DFT results

According to DFT-r2SCAN, tetragonal Pd₉AuZn₂ (space group P4/mmm, No. 123) has an interband ε2 at 3 eV of 9.1 and an interband ε2 at 5 eV of 5.3.

At the DFT-r2SCAN level, monoclinic Sr₂Mg₂Zn₃ (space group C2/m, No. 12) shows an interband ε2 at 3 eV of 6.0 and an interband ε2 at 5 eV of 2.7.